- Zr(NMe2)4 adsorbed on hydroxylated monoclinic HfO2(-111), with 2.3 terminal OH and 2.3 bridging OH per nm², coverage 0.76 per nm², intact: r2SCAN+rVV10 (remark: at best metastable, as a reacted form is lower in r2SCAN+rVV10) min. d(N–Hf), adsorbate N to surface Hf 2.34 Å, min. d(Zr–O), adsorbate Zr to surface O 2.17 Å, minimum H-bond length, surface O-H···N (H···acceptor distance) 1.74 Å, largest change in Zr-N bond length on adsorption 0.293 Å, largest change in C-N bond length on adsorption 0.039 Å, largest change in C-H bond length on adsorption -0.013 Å